r2SCAN+rVV10 gives I-4 Ni3P(110) on I4/mmm Ca4As2O(001) (remark: this method failed a lab check: work of separation) an ideal work of separation of 1.35 J/m².

r2SCAN+rVV10 predicts that IrO2(100) on ZnSb2O6(100) (remark: this method failed a lab check: work of separation) has an ideal work of separation of 3.87 J/m².

r2SCAN+rVV10 predicts that Pd3Te2(010) on YbHg(100) has an ideal work of separation of 2.48 J/m², a closest atomic contact across the interface of 2.81 angstrom and a Φ(Pd3Te2) − Φ(YbHg) of 1.64 eV.

r2SCAN+rVV10 predicts that I4/mmm Na2HgO2(110) on P-4m2 InGaAs2(100) [zincblende (110)] has an ideal work of separation of 0.49 J/m², a closest atomic contact across the interface of 2.18 angstrom and an interface dipole potential step ΔV of -1.48 eV.

r2SCAN+rVV10 gives Ag2O(110) on AgCl(110) an ideal work of separation of 0.95 J/m², a closest atomic contact across the interface of 2.22 angstrom and an interface dipole potential step ΔV of -0.76 eV.

r2SCAN+rVV10 gives GeSb2Te4(0001) on CaF2(111) an ideal work of separation of 0.21 J/m², a closest atomic contact across the interface of 3.22 angstrom and an interface dipole potential step ΔV of 0.18 eV.

r2SCAN+rVV10 gives Fm-3m ScSb(100) on Fd-3m ZrW2(100) an ideal work of separation of 2.55 J/m², a closest atomic contact across the interface of 2.64 angstrom and a Φ(ScSb) − Φ(ZrW2) of 0.12 eV.

r2SCAN+rVV10 predicts that Pd(111)/B-type pentoxide-type Nb2O5(100) (remark: this method failed a lab check: a work of adhesion's change between two substrates) has an ideal work of separation of 1.06 J/m², an adhesion energy W_ad (capped at twice the metal's surface energy) of 1.06 J/m² and a Young's contact angle of 116 °.

r2SCAN+rVV10 gives I4/mmm MoSi2(101) on P6222 TaGe2(0001) an ideal work of separation of 2.92 J/m², a closest atomic contact across the interface of 2.31 angstrom and a Φ(MoSi2) − Φ(TaGe2) of 0.56 eV.

r2SCAN+rVV10 gives Sb2Se3(100) on XeF4(10-2) an ideal work of separation of 1.11 J/m², a closest atomic contact across the interface of 1.93 angstrom and an interface dipole potential step ΔV of -2.58 eV.

r2SCAN+rVV10 predicts that R-3m RbLuO2(10-11) on I-42d AgAlSe2(110) has an ideal work of separation of 1.35 J/m², a closest atomic contact across the interface of 1.73 angstrom and an interface dipole potential step ΔV of -3.76 eV.

r2SCAN+rVV10 predicts that PdTe2(0001) on TiP2S6(110) (remark: this method failed a lab check: work of separation) has an ideal work of separation of 0.24 J/m².

r2SCAN+rVV10 gives Nb3Si2(100) on PdS2(001) (remark: this method failed a lab check: work of separation) an ideal work of separation of 2.64 J/m².

r2SCAN+rVV10 predicts that NiAl(110) on CoSn2(101) has an ideal work of separation of 1.97 J/m², a closest atomic contact across the interface of 2.39 angstrom and a Φ(NiAl) − Φ(CoSn2) of 0.50 eV.

r2SCAN+rVV10 predicts that Fm-3m ScSb(100) on F-43m ZnSe(110) (remark: this method failed a lab check: work of separation) has an ideal work of separation of 0.31 J/m².

r2SCAN+rVV10 gives Pbcn Mo2C(101) on P6/mmm ThNi2(0001) an ideal work of separation of 4.41 J/m², a closest atomic contact across the interface of 1.89 angstrom and a Φ(Mo2C) − Φ(ThNi2) of -0.46 eV.